Calculated properties

| Compound | Space group | Case | Theory | Remark | Result |
|---|---|---|---|---|---|
| carborundum (SiC) | P63mc | C on Si's site at the Si core of the basal 30° Shockley partial, 4H polytype, Burgers vector 1/3⟨1-100⟩, line along ⟨11-20⟩, glide plane (0001), core structure: glide set, with its core atoms paired along the line, one defect per 12.3 Å of line | HSE06 on r2SCAN geometries | not checked against measurements | equilibrium charge state q at the dislocation core for E_F = E_VBM + E_g/2 0.00 e; most stable charge state in the bulk with the Fermi level at mid-gap 0.00 e; +2/0 charge-state transition energy at the dislocation core, referenced to the bulk valence band edge 0.94 eV |
| near-interface oxygen vacancy in the Al2O3/As-terminated In0.5Ga0.5As(001) stack | - | 5.2 Å into the amorphous Al2O3 from interface 1, the upper As-terminated (001) face of In0.5Ga0.5As against Al2O3 | HISS | one site in one model; one charge is only metastable; the glass itself may hold the carrier; the same calculation in HSE06 missed its lab check | trap energy E_T − E_V for the +1/0 transition, with respect to the In0.5Ga0.5As valence band 1.03 eV |
| slab model of the orthorhombic Pca21 ZrO2 (001) surface (free-standing, 6 cation layers) | - | polar axis c, 1×2 cell, with 2 × (OH⁻ added on the positive face and H⁺ added on the negative face), doped with 1 Hf for Zr per 53 Å² cell, dopants in the outermost cation layer at the polarization's negative face | PBEsol on r2SCAN+rVV10 geometries | not checked against measurements | solution energy (taking up monoclinic HfO2 and giving off monoclinic ZrO2) 0.038 eV per Hf |
| zinc-blende InP | F-43m | O on P's site next to O on P's site, charge +1, spin 1/2, about Cs symmetry, nucleus: P with 4 In at 2.55 to 2.58 Å, 6.14 Å from the atom with the most spin | DD-PBE0 on HSE06 geometries | this charge is never the stable one; the isotropic part lacks core polarization | isotropic component of the phosphorus-31 hyperfine tensor 5.39 MHz; dipolar ³¹P hyperfine coupling T (A∥ = A_iso + 2T) 3.74 MHz |
| gallium(III) nitride (GaN) | - | B at the Ga position paired with Be at the Ga position, net spin 1 μB at charge 0 and 0 μB at charge -1 | DD-r2SCAN | the pair isn't bound at some charges; such barriers missed their lab check, and real ones can be far lower | height of the crossing point above the initial-state minimum in the configuration coordinate diagram, electron capture at q = 0 1.06 eV |
| non-crystalline Ga-Zn oxide of metal composition Ga:Zn = 1:5 | - | O atom (bonded to 4 Zn; 3.47 Å from the defect) at an O vacancy with one H 2.3 Å away (charge -1; as H on metal; the missing O was bonded to 2 Ga and 1 Zn; the metals nearest to the vacant site are Ga at 1.6 Å, Ga at 1.8 Å, Zn at 2.5 Å, Zn at 2.9 Å and Zn at 3.3 Å) | LAK on r2SCAN geometries | such values missed their lab check; a learned potential made the glass; metals trap two of the electrons, and in HSE06 such forms are almost never as stable as charge +1 | C_Q (e²qQ/h) of ¹⁷O -1.47 MHz |
| bare Ir(111) | - | recoil ejection of Ir from the surface, kick along the outward normal to the Ir atom, which has 9 Ir-Ir bonds to the surface and is outermost, 0.76 nm² cell at 0 K, one trajectory after a recoil of 9.783 eV | r2SCAN molecular dynamics | - | normal kinetic energy of the Ir atom at 190.19 fs 0.80 eV; normal kinetic energy of the Ir atom at 250.19 fs 0.52 eV |
| Ga7AlAs8 | F-43m | Au at the Al position, an ordered alloy | r2SCAN | the spin is unsure; this charge state isn't settled | on-site magnetic moment of Au in the 0 charge state, integrated over the PAW sphere 0.26 μ_B |
| cubic SiC (3C, F-43m) with 3.12% of the carbon atoms replaced by beryllium (1.5×10²¹ cm⁻³) | - | periodic array of neutral dopants, at the undoped r2SCAN lattice, site symmetry -42m, no spin-orbit coupling | HSE06 on r2SCAN geometries | not checked against measurements; another form is close in energy, and other methods may prefer it; the valence band edge is ill-defined | calculated mean energy of the third-lowest minority-spin Be p level in the gap (above the valence band edge) 2.19 eV; calculated bottom of the third-lowest minority-spin Be p level in the gap (above the valence band edge) 2.19 eV; calculated top of the third-lowest minority-spin Be p level in the gap (above the valence band edge) 2.19 eV; filling of the third-lowest minority-spin Be p level in the gap 0.0 %; share on Be of the third-lowest minority-spin Be p level in the gap 26 % |
| GaMe3 adsorbed on α-cristobalite SiO2(101) with 4.9 NH2 per nm² | - | coverage 0.61 per nm², intact | r2SCAN+rVV10 | not checked against measurements; the surface is metastable, as it has a lower form | adsorbate binding energy E_b (more negative = stronger binding) -1.15 eV |
| amorphous In-Ga-Zn-O (In:Ga:Zn = 3:1:2) | - | In atom (bonded to 6 O; 3.97 Å from the defect) at an O vacancy with one H 3.3 Å away (charge -1; as H on metal; the missing O was bonded to 3 In and 1 Zn; the metals nearest to the vacant site are In at 1.7 Å, In at 2.1 Å, In at 2.5 Å, In at 2.7 Å and Zn at 3.7 Å) | HSE06 on r2SCAN geometries | such values missed their lab check, which had only other elements; a learned potential made the glass; it may ionize in a larger cell; metals trap two of the electrons, and in HSE06 such forms are almost never as stable as charge +1 | ¹¹⁵In C_Q -278 MHz |
| cubic-phase TaN (100) surface, bare before adsorption, with 15.6 × 10¹⁴ H atoms/cm² adsorbed | - | reaction 1/2 H2(g) → H(surface), 0.77 nm² cell | r2SCAN+rVV10 | not checked against measurements; a rebuilt layer, which a real surface needn't reach; r2SCAN+rVV10's magnetism here may be an artefact; the slab may be too thin; the starting surface has a lower form | average reaction energy from zero to this coverage -0.45 eV; mean differential reaction energy over the coverage step from 10.4 per nm² to this coverage -0.62 eV |